Simulation summary

With PW91, we obtain for calcite-type TiBO3 a DOS near E_F (about ±0.2 eV) of 0.613 states/eV per atom, an electron spin polarization in an energy window around E_F of 100 % and a largest on-site spin moment of 0.929 Bohr magnetons.